Calculated properties

bare Mo(110), reaction Ru(tmm)(CO)3 → C7H5O3Ru* + H* (by C-H scission; Ru(tmm)(CO)3 = tricarbonyl(trimethylenemethane)ruthenium) at a full inhibitor layer of butanethiol (bound by BuSH → C4H9S* + ½ H2; 5.9 per nm²), less one molecule per cell,, 1.54 nm² cell / r²SCAN+rVV10 (remark: not checked against measurements) / reaction energy to the adsorbed products, relative to the separated reactants -0.31 eV
amorphous In-Ga-Zn oxide (In:Ga:Zn = 1:4:1), O atom (bonded to 1 In and 2 Ga; 2.94 Å from the defect) at an O vacancy holding one H (charge +1; as H on metal; the missing O was bonded to 3 Ga; nearest metals Ga at 1.8 Å, Ga at 2.0 Å, Ga at 2.1 Å, Ga at 2.8 Å and Ga at 3.4 Å) / LAK on r²SCAN geometries (remark: such values missed their lab check; a learned potential made the glass) / C_Q(¹⁷O) 5.59 MHz
ordered Hf$_{0.5}$Zr$_{0.5}$O$_2$ (space group Pc), H$_{i}$-H$_{i}$ complex, polar orthorhombic phase, Hf and Zr in alternate (001) planes, charge -1, spin 1/2, about C1 symmetry, nucleus: H with 1 H at 0.82 Å, 2 Zr at 2.10 to 2.53 Å and 1 Hf at 2.31 Å, part of the defect, 2.1 Å from the atom with the most spin / DD-PBE0 on HSE06 geometries (remark: this charge is never the stable one) / isotropic hyperfine constant a of the ¹H nucleus 155 MHz / ¹H anisotropic hyperfine constant b (A∥ = a + 2b) 9.71 MHz / net spin within the atom's Voronoi cell 0.163 electrons
interstitial H in amorphous In-Ga-Zn oxide (In:Ga:Zn = 2:1:3), 162-atom sample no. 3 / DD-PBE0 + transition-state theory with r²SCAN prefactors (remark: a learned potential made the glass; the activation energy is too high, to judge by measurements) / log10 of the defect diffusion coefficient in cm²/s for charge state +1 at 100 °C -17.6 / log10 of the defect diffusion coefficient in cm²/s for charge state +1 at 200 °C -14.2 / log10 of the defect diffusion coefficient in cm²/s for charge state +1 at 300 °C -11.9 / log10 of the defect diffusion coefficient in cm²/s for charge state +1 at 400 °C -10.3
amorphous Al2O3 with 7.2 OH per nm², C atom (bonded to 3 H and Si; one of 3 alike) of intact adsorbed SiMe3(OMe), coverage 0.90 per nm² / HSE06 ΔSCF on r²SCAN+rVV10 geometries (remark: its lab check passed, but had no case like this; one small patch, and a learned potential made the glass; the surface is metastable, as it has a lower form) / C 1s XPS peak position on a binding-energy scale zeroed at the adsorbate-free surface's vacuum level and calibrated with one measured line 289.91 eV
reaction Ti(N(CH3)2)3(Cp)* → Ti(CH3NCH2)(N(CH3)2)2(Cp)* + H* on Al-terminated Al3Ti(110) / harmonic transition-state theory on rev-vdW-DF2 (remark: this method missed its lab check on barriers) / lg(k$_{fwd}$/s⁻¹) at 200 °C 0.6 / lg(k$_{fwd}$/s⁻¹) at 300 °C 2.6 / lg(k$_{fwd}$/s⁻¹) at 400 °C 4.0 / log₁₀(k_−1/s⁻¹), reverse step, per site with θ = 1 for each reacting adsorbate, T = 300 °C 6.5 / log10 of the reactive sticking probability at 300 °C -8.7
(101) surface of α-cristobalite SiO$_2$ with a single-silanol density of 4.9 nm⁻², Ge atom (in C6H20GeHfN3O3; bonded to 3 O, and to O of the surface) of the adsorbed product of the step Ge-O-H* + Hf(NMe2)4 → Ge-O-Hf(NMe2)3* + HNMe2 (earlier: GeCl4 binds at O-H and loses Cl as HCl, then H2O replaces the grafted group's Cl with OH, releasing HCl (three times)), surface coverage 0.61 nm⁻² / r²SCAN on r²SCAN+rVV10 geometries (remark: the product may have lower forms) / ground-state partial charge on Ge from Bader analysis 2.47 e / Bader charge on Ge in the core-hole state, including the charge of the hole 2.78 e / change in adsorbate Bader electron population from the ground state to the core-hole state (overestimates electron transfer) 0.21
fragmentation of surface-bound Mo((CH$_3$)$_3$CNH$_2$)(NH) into Mo(NH) and (CH$_3$)$_3$CNH$_2$ adsorbates on Mo/N-terminated beta-Mo$_2$N(001) / RPBE//rev-vdW-DF2 (remark: this method puts whole depositions too far uphill; the program warned about an electronic state) / ΔE of reaction with adsorbates at infinite separation 0.47 eV
clean (110) facet of W, (benzene)(1,3-cyclohexadiene)ruthenium adsorbed, simulation cell cross-section 1.13 nm² / optB88-vdW//r²SCAN+rVV10 (remark: not checked against measurements; crowded by its periodic images; the adsorbed molecule has a nearly broken bond) / molecular adsorption energy, E(surface + molecule) − E(surface) − E(molecule) -4.21 eV
transfer of the acetylacetonate ligand from adsorbed Al(acac)Cl to the Al/Rh-terminated RhAl(110) surface to give adsorbed AlCl, acac: acetylacetonate / rev-vdW-DF2 (remark: this method missed its lab check; no saddle was found on the path) / energy barrier of the proposed pathway from the adsorbed reactant 1.09 eV
H-atom loss on electron ionization of gaseous AlH(NH$_2$)$_2$ (products: Al(NH$_2$)$_2$⁺ + H + 2 e⁻) / r²SCAN-D4//ωB97X-D3(BJ) (remark: not checked against measurements) / thermochemical onset at 0 K 10.31 eV
rock salt ZnO with uncompensated vacancies on 2.08% of the O sites, Zn$_{48}$O$_{47}$ cell at its equilibrium lattice parameters / DFT (PBEsol) (remark: the same calculation in r2SCAN+rVV10 missed its lab check) / energy above the wurtzite phase 230.0 meV per formula unit
polar orthorhombic (Pca21) Hf0.5Zr0.5O2 with Sn on 6.25% of the cation sites and uncompensated vacancies on 3.12% of the O sites, stress-free, one quasi-random Hf15Zr15Sn2O62 cell / r²SCAN+rVV10 (remark: not checked against measurements) / calculated energy gap (counting any defect levels) 2.86 eV
bare Ru(0001), reaction Ru(cymene)(chd) → Ru(cymene)* + chd* (Ru(cymene)(chd) = (1,3-cyclohexadiene)(p-cymene)ruthenium), 1.01 nm² cell, gas at 10 Pa / transition-state theory on r²SCAN+rVV10 (remark: this method missed its lab check on sticking probabilities; a higher saddle may lie on the way; crowded by its periodic images; the adsorbed molecule has a nearly broken bond) / log10 of the net rate per site in s⁻¹ at 150 °C, ignoring competing reactions 4.2 / log10 of the net rate per site in s⁻¹ at 250 °C, ignoring competing reactions 4.1 / log10 of the net rate per site in s⁻¹ at 350 °C, ignoring competing reactions 4.1 / log10 of the net rate per site in s⁻¹ at 450 °C, ignoring competing reactions 4.0
the gas-phase reaction Si2H6 → SiH2(SiH3) + H / a collision-limit estimate on PBE0-D3(BJ) (remark: not checked against measurements) / log10 of the upper limit to the high-pressure-limit rate constant (s⁻¹) at 200 °C -21.5 / log10 of the upper limit to the high-pressure-limit rate constant (s⁻¹) at 300 °C -14.6 / log10 of the upper limit to the high-pressure-limit rate constant (s⁻¹) at 400 °C -9.8
formation of [SnF(OH)$_3$(H$_2$O)$_2$] and H$_2$O from [Sn(OH)$_4$(H$_2$O)$_2$] and HF in aqueous solution / ωB97M-V/C-PCM//B3LYP-D4 with no outer waters (remark: not checked against measurements, and ωB97M-V/SMD's mean absolute error on binding constants is 8.1 log units) / logarithmic equilibrium constant log K at 25 °C 8.3
amorphous In-Zn oxide (In:Zn = 1:3), O atom (neighbours Zn at 1.87 Å (which has 3 O), Zn at 2.06 Å (5 O), In at 2.09 Å (5 O), Zn at 2.13 Å (5 O); 2.45 Å from the defect) at an O vacancy (charge +2; the missing O was bonded to 1 In and 3 Zn; nearest metals Zn at 2.0 Å, Zn at 2.3 Å, In at 2.6 Å, Zn at 2.7 Å and Zn at 3.3 Å), 1 eV broadening, energy scale calibrated to ZnO's measured peak / r²SCAN with a full core hole (remark: not checked against measurements; a learned potential made the glass) / σ$_{peak}$ (O K-edge absorption, 1st of 3 peaks) 1.00 Mb / peak absorption cross section at the oxygen K edge (2nd peak out of 3) 0.65 Mb / absolute height of the 3rd of 3 oxygen K-edge absorption peaks 0.45 Mb
cubic diamond (carbon) / PBEsol (partly with r²SCAN force constants) + Boltzmann transport (3- and 4-phonon scattering) (remark: only informally compared with measurements) / lattice thermal conductivity at room temperature without isotope scattering 3160 W/m-K
Si2ON2 (space group Cmc21), B on N's site / r²SCAN with HSE06 band edges (remark: a charge may not be stable; the host's gap may be too narrow) / (+1/+2) level relative to the valence band maximum 0.61 eV / (+1/+2) level's depth below the conduction band minimum 6.00 eV / (0/+1) level relative to the valence band maximum 0.66 eV / (0/+1) level's depth below the conduction band minimum 5.95 eV
4H-SiC (P63mc) with Sn on 2.78% of the Si sites (1.3×10²¹ cm⁻³), periodic array of neutral dopants, site beside 4 C (hexagonal), at the undoped r2SCAN lattice, site symmetry 3m, no spin-orbit coupling / HSE06 on r²SCAN geometries (remark: not checked against measurements; another form is close in energy, and other methods may prefer it) / doping-induced shift of the lowest level of the split conduction band edge 0.001 eV / spectral weight of the lowest level of the split conduction band edge 90 % / conduction band edge shift ΔE$_c$ on doping (second-lowest split level) 0.167 eV / spectral weight of the second-lowest CBM-derived level 8 %
Th-doped Σ9 (221)[1$\bar{1}$0] symmetric tilt grain boundary of fcc Ir, areal solute density 1/0.89 nm⁻² / r2SCAN meta-GGA (remark: this method missed its lab check) / lowest segregation energy, referenced to a substitutional site in bulk Ir (negative values favour segregation) -2.37 eV
C40 NbSi2 (space group P6222) / r2SCAN meta-GGA (remark: not checked against measurements) / product of bulk resistivity and electron mean free path for current along a, with constant mean free path 20.2 ×10⁻¹⁶ Ω m² / (ρ₀λ)_c, constant mean free path 20.1 ×10⁻¹⁶ Ω m² / orientation-averaged ρ₀λ figure of merit in the constant-mean-free-path approximation 20.2 ×10⁻¹⁶ Ω m²
amorphous indium gallium zinc oxide with an atomic ratio of In:Ga:Zn = 1:3:6, O atom (of a hydroxyl; neighbours Ga at 1.89 Å (which has 4 O), Zn at 2.00 Å (4 O); H at 0.969 Å; 0.97 Å from the defect) at interstitial H (charge +1; as a hydroxyl; nearest metals Ga at 2.4 Å, Zn at 2.4 Å, Ga at 2.6 Å, In at 2.9 Å and Ga at 3.1 Å) / LAK with a full core hole on r²SCAN geometries (remark: such values missed their lab check; a learned potential made the glass) / O K-edge XAS onset shift vs. the same atom in the defect-free structure 2.13 eV / ΔE$_{centroid}$ (O K-edge XAS, relative to the same atom without the defect) 0.88 eV
Ga$_2$O$_3$ (gallium(III) oxide) (space group C2/m), β-Ga₂O₃ prototype, setting b < c < a, β = 104°, tensile axis ∥ [010], other σ$_{ij}$ = 0 / RPBE (remark: the same calculation in r2SCAN missed its lab check; in r2SCAN an instability sets in before the peak) / theoretical tensile strength, taken at the first true-stress peak 18.3 GPa